* In₃Sc₂Y₃N₈ (#8), zirconium dopant on a scandium site (Zr_Sc) (site 2 of 2), 1-in-4 replacement: r²SCAN substitution energy 0.30 eV